Calculated properties

At the r²SCAN level, Sb-121 Mossbauer data on NiPdSb (space group #129) shows a Sb Mössbauer shift δ (w.r.t. InSb) of 1.20 mm/s, a nuclear quadrupole coupling constant of antimony of 2.12 mm/s, a main component V_zz of the EFG tensor at Sb of -4.84 ×10²¹ V/m² and a η of the EFG at Sb of 0.00. According to r²SCAN, K2Na3H5 (space group C2/m) has an energy separation between the two highest valence bands of 0.36 eV. According to r2SCAN+rVV10, ScTeS (space group Cmcm) has a R at λ = 450 nm of 29 %, a R at λ = 550 nm of 34 %, a R at λ = 633 nm of 31 % and a R at λ = 650 nm of 31 %. At the r2SCAN+U level, vanadium(III) borate (space group #11) shows a B_0 of 175 GPa. At the r2SCAN+U level, K3PuBr6 (space group #148) shows a magnetization of 0.14 T. At the r²SCAN level, Nb2V3Si (space group #194) shows an interband imaginary permittivity ε″ at 3 eV of 19 and an interband imaginary permittivity ε″ at 5 eV of 12. According to r²SCAN, Ba8ZnSn2 (space group C2/m) has a ΔE_f of -0.4 eV per atom. According to r2SCAN shifted to the HSE06 gap, ScGe2TaO8 (space group #119) has a static refractive index n(0) of 1.99, an optical dielectric constant of 3.96, an index of refraction at 589 nm of 2.02, a Δn(λ → ∞) of 0.092, a birefringence Δn at 589 nm of 0.095 and an Abbe number V_d of 40.